binary-encounter-Bethe (BEB) theory on G0W0 levels//ωB97X-D3(BJ) gives gaseous Mo(CO)2(PH3) (name: dicarbonyl(phosphine)molybdenum) (remark: not checked against measurements) a total electron-impact ionization cross section at 8 eV of 0.405 Å², a total electron-impact ionization cross section at 10 eV of 1.70 Å², a total electron-impact ionization cross section at 12 eV of 2.90 Å², a total electron-impact ionization cross section at 15 eV of 5.03 Å², a total electron-impact ionization cross section at 20 eV of 9.11 Å² and a total electron-impact ionization cross section at 30 eV of 14.4 Å².
HSE06 hybrid DFT gives the Ir(Si) defect in β-Si3N4 (charge -2, spin 1/2, about C1 symmetry, nucleus: Ir with 5 N at 2.01 to 2.43 Å, part of the defect and with the most spin) (remark: transition-metal guests' couplings missed their lab check; the ground state is unsure; the orbital term is left out, and may be large; the isotropic part lacks core polarization; in a test radical the isotropic part was over 25% off the all-electron value) an anisotropic ¹⁹³Ir hyperfine constant b (A∥ = a + 2b) of 25.5 MHz.
r²SCAN on r²SCAN+rVV10 geometries gives a surface O atom (bonded to Zr, and to Zr of the adsorbate; accepting an H bond from O; 0.3 Å above the adsorbate-free surface's top heavy atom) beside the adsorbed product of the step O-Zr(C5H5)(NMe2)2* → O-Zr(C5H5)(NMeCH2)* + HNMe2 (earlier: ZrCp(NMe2)3 binds at O-H and loses NMe2 as HNMe2) on hydroxylated monoclinic ZrO2(-111), with 4.5 bridging OH per nm² (coverage 0.75 per nm²) (remark: the product may have lower forms) a Q_Bader of O (ground state) of -1.25 e and a Bader charge of O with the core hole (hole charge included) of -0.77 e.
r2SCAN meta-GGA predicts that Mn-substituted wurtzite ZnO (4.17% cation-site substitution) (stress-free, one quasi-random Zn46Mn2O48 cell, uniform polarization reversal through the layered hexagonal structure) (remark: not checked against measurements; a structure has almost no gap, so the k-mesh may be too coarse) has a ΔE_sw (switching barrier) of 114.8 meV per formula unit and a reaction energy of polarization switching, E_final − E_initial, without dopant rearrangement of 0.0 meV per formula unit.